| compound | symmetry | case | functional | remark | density of states within about 0.2 eV of the Fermi level [states/eV per atom] | spin polarisation near the Fermi level [%] | largest spin moment on one atom [μB] |
|---|---|---|---|---|---|---|---|
| Y2FeC2 | C2/m | +3% biaxial strain in the (001) plane | MS-PBEl | doubtful: the cells may be in different spin or electronic states, so their differences needn't come from the stated change | 0.488 | 0.26 | 1.013 |
| trigonal MoZrVS6 | P3m1, no. 156 | - | DFT-LDA | - | 0.400 | 12.15 | 0.845 |